## moncheite (platinum ditelluride)
r2SCAN meta-GGA results
crystal density: 9.57 g cm⁻³
formation energy ΔE_cp relative to the most competing phases: -79 meV per atom
energy of cohesion: 3.84 eV per atom
density of states at the Fermi level: 0.38 per eV per atom
measured: density 10.16 g/cm³ (moncheite)

## In3SbTe2 (Immm)
r2SCAN+rVV10 results
crystal density: 6.92 g cm⁻³
formation energy ΔE_cp relative to the most competing phases: 43 meV per atom
energy of cohesion: 2.94 eV per atom
density of states at the Fermi level: 0.27 per eV per atom